Within r²SCAN, the Ta$_{\mathrm{Zr}}$-Vac$_{\mathrm{Zr}}$ complex in monoclinic ZrO$_{2}$ (P2$_{1}$/c, #14) (defect charge of -3) (remark: such values missed their lab check) is found to have an initial-state O 1s core-level shift ΔE$_{B}$ with respect to the perfect crystal for the atom at 3.2 Å from the defect centre of -1.07 eV, an initial-state O 1s core-level shift ΔE$_{B}$ with respect to the perfect crystal for the atom at 3.3 Å from the defect centre of -0.60 eV, an initial-state O 1s core-level shift ΔE$_{B}$ with respect to the perfect crystal for the atom at 3.4 Å from the defect centre of -0.46 eV, an initial-state O 1s core-level shift ΔE$_{B}$ with respect to the perfect crystal for the atom at 3.5 Å from the defect centre of -1.09 eV, an initial-state O 1s core-level shift ΔE$_{B}$ with respect to the perfect crystal for the atom at 3.9 Å from the defect centre of -0.40 eV and an initial-state O 1s core-level shift ΔE$_{B}$ with respect to the perfect crystal for the atom at 4.0 Å from the defect centre of -1.11 eV.